Compound	Space group	System	Theory	Cell volume per atom [A^3/atom]
Pb3SnSeTe3	P4/mmm	+1% uniaxial strain along [110]	GFN1-xTB (tight binding)	28.2